Calculated properties

## ordered Rb0.5K0.5SiH3 in Pm, no. 6
r2SCAN+U ΔSCF estimate results
estimated depth of Eu²⁺'s 5d level below the conduction band: 0.95 eV

## cotunnite-type barium bromide chloride
r2SCAN+U, at the ground state's structure results
estimated depth of Eu²⁺'s 5d level below the conduction band: 0.56 eV

## KSrP in Pnma, no. 62
r2SCAN+U, at the ground state's structure results
estimated depth of Eu²⁺'s 5d level below the conduction band: 0.02 eV

## CaSiN2 in I-42d
r2SCAN+U, at the ground state's structure results
estimated depth of Eu²⁺'s 5d level below the conduction band: 1.22 eV